Simulation summary

SiH2I2 adsorbed on model SiOCH: methylated a-SiO2, 2.8 Si-CH3 nm⁻², 1.4 OH nm⁻² (slab cell with a surface area of 1.45 nm²) was studied in transition-state theory on rev-vdW-DF2//r2SCAN+rVV10 (remark: not checked against measurements; one patch of a glass that a learned potential made; the slab may have a lower form), where its activation energy for molecular desorption from the Arrhenius equation at 250 °C equals 0.44 eV, its log10 of the rate coefficient for molecular desorption in s⁻¹ at 150 °C equals 11.7 and its log10 of the rate coefficient for molecular desorption in s⁻¹ at 250 °C equals 12.7.
Tetrakis(ethylmethylamido)hafnium adsorbed on a full inhibitor layer of acetic acid (bound by AcOH + NH2* → C2H3O2* + NH3; 4.3 per nm²) on amorphous Si3N4 with surface densities of 4.3 NH2 and 4.3 NH per nm² (slab cell with a surface area of 1.16 nm²) was studied in transition-state theory on HSE06-D3(BJ)//r2SCAN+rVV10 (remark: not checked against measurements; crowded by its periodic images; one patch of a glass that a learned potential made; the slab has a lower form; with estimated vibrations), where its activation energy for molecular desorption from the Arrhenius equation at 250 °C equals 0.88 eV, its log10 of the rate coefficient for molecular desorption in s⁻¹ at 150 °C equals 10.0 and its log10 of the rate coefficient for molecular desorption in s⁻¹ at 250 °C equals 12.0.
Acetic acid adsorbed on clean (110) surface of tungsten (slab cell with a surface area of 1.13 nm²) was studied in transition-state theory on optB88-vdW//r2SCAN+rVV10 (remark: not checked against measurements; the adsorbed molecule has a nearly broken bond), where its activation energy for molecular desorption from the Arrhenius equation at 250 °C equals 1.79 eV, its log10 of the rate coefficient for molecular desorption in s⁻¹ at 150 °C equals -2.5, its log10 of the rate coefficient for molecular desorption in s⁻¹ at 250 °C equals 1.6, its log10 of the rate coefficient for molecular desorption in s⁻¹ at 350 °C equals 4.4 and its log10 of the rate coefficient for molecular desorption in s⁻¹ at 450 °C equals 6.3.